In5AlAs2P2Sb2 in Pm, monoclinic was studied in PET-OMAD-S (machine-learned potential), where its cell volume per atom equals 28.3 A^3/atom. Neutral V(Ru) in RuIrO4 in I41md, tetragonal (supercell of 24 atoms) was studied in r2SCAN, where its electronic density of states near the Fermi level (within about 0.4 eV) equals 0.523 states/eV per atom. Within HSEsol, the (11-20) facet of Sr2NiGe in R3m, rhombohedral (d_slab = 4.2 Å) is found to have a theoretical electronic band gap of 0.00 eV. ordered MgSn0.5Si0.5N2 in I-4, tetragonal (at a (001) biaxial strain of -1.5%) was studied in PBEsol, where its a-axis length equals 4.642 Å and its c-axis length equals 8.974 Å. Within optB88-vdW, Sn(Si) (site 5 of 8) in Ge3Si8C in P3m1, trigonal (substituted fraction x = 1/32) (remark: doubtful: it includes the strain energy of another functional's geometry) is found to have an energy of substitution of 0.90 eV. Within HSE06, neutral V(Cd) in ordered Mg0.25Cd0.25Zn0.5O in I-42m, tetragonal (supercell of 32 atoms) (remark: doubtful: the cell, or its vacuum, may be too small for this result) is found to have a theoretical widest DOS gap near the Fermi level EF of 1.865 eV and a theoretical HOMO-LUMO gap of 1.865 eV. Mn(Ir) (next to 8 Ir and 4 Rh) in VIr6Rh in P4/mmm, tetragonal (substituted fraction x = 1/24) was studied in r2SCAN+rVV10, where its electronic density of states near the Fermi level (within about 0.4 eV) equals 0.847 states/eV per atom, its spin polarisation of the electronic states near the Fermi level equals 1.73 %, its total spin moment per cell equals 3.862 Bohr magnetons and its maximum spin magnetic moment on a single atom equals 3.670 Bohr magnetons. Within RS-DDH, Pt(Li) (next to 1 As, 3 Li and 2 Sb) in ordered CsLi2As0.5Sb0.5 in Pmm2, orthorhombic (substituted fraction x = 1/16) (remark: doubtful) is found to have a theoretical widest DOS gap near the Fermi level EF of 0.647 eV, a theoretical HOMO-LUMO gap of 0.647 eV and a total spin moment per cell of 1 Bohr magnetons.